Computed values

CsAuSe [Cmcm], +2.25% biaxial strain in the (001) plane / GW (G0W0 from PBE) / theoretical band-gap energy 2.74 eV
trigonal As2AlB3N6 [P3m1, no. 156], under 6 GPa / DFT-PBE / near-Fermi-level density of states (DOS, window half-width ≈ 0.4 eV) 0.176 states/eV per atom
tetragonal CaMnAsBi [I-4m2, no. 119], constrained to the BaMnAsBi lattice / DFT-PBE / highest spin moment of any atom 3.795 μB
Cd4ZnTe5 [R3m] / Stillinger-Weber (force field) / mean atomic volume 32.7 Å3/atom
rhombohedral Li4Cu2AgAl [R-3m, no. 166] / MACE-MPA-0 (machine-learned potential) / mean atomic volume 14.3 Å3/atom
triclinic MgFeV2O6 [P1, no. 1] / PBE+U / highest spin moment of any atom 4.230 μB
Mg2SnGeO6 [R3], +1.5% shear strain between [0001] and [11-20] / DFT-PBE / theoretical smallest valence-to-conduction band gap at the same k-point 3.117 eV
trigonal LiAg2O6 [P321, no. 150] / DFT-PBE / near-Fermi-level density of states (DOS, window half-width ≈ 0.2 eV) 0.811 states/eV per atom
tetragonal Li4SrTe2Br2 [P4/mmm, no. 123] / SevenNet-0+D3(BJ) (machine-learned potential) / heat of formation -1.36 eV atom⁻¹
trigonal ordered K0.5Na0.5Br [P-3m1, no. 164] / DFT-r2SCAN / calculated density 2.981 g/cm³ / average nearest-neighbour interatomic distance 3.085 Å / unit-cell parameter a 4.331 Å / unit cell dimension c 7.610 Å / mean bond length between the Na site and its 6 nearest neighbours 3.023 Å
trigonal BeZn3S4 [P3m1, no. 156] / PET-OMAD-S (machine-learned potential) / isotropic shear modulus μ (Hill approximation) 37.02 GPa / modulus of elasticity (Hill average) 96.09 GPa / elastic tensor component C11 127.6 GPa / elastic tensor component C12 56.77 GPa / elastic tensor component C13 46.05 GPa / elastic tensor component C33 161.3 GPa
orthorhombic WPN3 [Amm2, no. 38] / MACE-MPA-0 (machine-learned potential) (remark: without LO-TO splitting) / highest phonon wavenumber at q = 0 (without LO–TO splitting) 985 cm-1